DFT results

At the r2SCAN meta-GGA level, rhombohedral BaNiF<sub>6</sub> (No. 166) (ε<sub>biax</sub> = +3% in the (0001) plane) (remark: doubtful) shows a directionally averaged hole effective mass (harmonic mean) of 5.407 m_0.

According to r2SCAN+D3(BJ), monoclinic C<sub>20</sub>H<sub>14</sub>N<sub>2</sub>S<sub>6</sub> (No. 14) (at 4.5 GPa) has a longest H bond length in the first coordination shell of 1.085 Å and a dilatation ΔV/V of -16.04 %.

According to r2SCAN meta-GGA, monoclinic Mn<sub>16</sub>SnGe (No. 12) has a cell volume per atom of 11.2 Å3/atom.

According to MACE-MPA-0 (machine-learned potential), SrCaLa2Ag2S6 (Pm) has a cell volume per atom of 24.8 Å3/atom.